formula  space group  system  method  result
Al2NP  R3m, rhombohedral  neutral Al monovacancy (V(Al)) (4-fold site), 52-atom cell, from the pure elements  r²SCAN+D3(BJ)  defect formation energy 2.06 eV
F7PbSb  P-1, triclinic  In on the Pb site (In(Pb)), 1 in 4  r²SCAN+rVV10  energy of substitution 1.55 eV